{"compound": "monoclinic Y₂ScIn₃Se₆", "space_group": "#12", "method": "HSE06", "computed smallest direct gap [eV]": 1.43, "computed Eg (with SOC) [eV]": 0.95}
{"compound": "C7H4AgBrO3", "space_group": "P21/c", "method": "r²SCAN+rVV10", "ΔEf [eV per atom]": -0.32}